Simulation summary

Xe (Im$\bar{3}$m, cubic), sheared by +2.4% between the [001] and [110] axes by rVV10 (remark: doubtful) → hole effective mass m$_{h}$* harmonically averaged over directions 1.183 m_0
In2Al4As5Sb (P3m1), +0.5% biaxial strain in the (0001) plane by DFT (r2SCAN) → theoretical minimum direct band gap 0.859 eV
oxammite (C$_{2}$H$_{10}$N$_{2}$O$_{5}$), at 8 gigapascals by rVV10 (remark: without LO-TO splitting) → highest phonon wavenumber at q = 0 (without LO–TO splitting) 3220 cm^-1
CsHN$_{2}$MoO$_{9}$ (P2$_{1}$/c, monoclinic) by DFT (PBEsol) → formation energy -1.10 eV atom⁻¹
CuZn$_{3}$S$_{4}$ (P$\bar{4}$3m, cubic) by DFT (PBEsol) → isotropic aggregate V$_{P}$ 5.178 km/s, polycrystalline shear wave velocity 2.451 km/s, Debye temperature from elastic constants 309.8 K
X2-Y$_{2}$SiO$_{5}$ (C2/c, monoclinic), (001)-plane biaxial strain: +1% by DFT (r2SCAN) → longest center-to-vertex distance in the Y coordination polyhedron 2.611 Å, ε$_{zz}$ (z normal to the (001) plane) -0.598 %
AlNa$_{2}$H$_{5}$ (P4/mmm, tetragonal), +3.6% (110) biaxial strain, out-of-plane dimension fixed by hybrid DFT (HSE06) → conduction-band effective mass 0.44 m_0
InSe (C2/m), -1.5% biaxial strain in the (100) plane, other dimensions held by r2SCAN+D3(BJ) (remark: doubtful: it relaxed to a cell whose proportions differ from the given one's by over 8%) → conduction-band effective mass 0.26 m_0 [observed: unstrained InSe (phase not stated): electron mass 0.143 m_e]